DFT results

When Sc3AlN4 (scandium aluminum nitride) (space group Pm-3m) is calculated with MACE-MPA-0+D3(BJ) (machine-learned potential), the average volume per atom is 11 Å³ per atom.
When the point defect Sb_{S} (site 1 of 3) in TaMoS3Se (space group P3m1) (1 of 12 replaced) is calculated with r²SCAN+D3(BJ), the unit cell dimension a is 3.261 Å, the lattice parameter c is 12.80 Å, the avg. dopant–NN distance (3 neighbors) is 2.905 Å and the relative variation of the volume per atom is 1.883 %.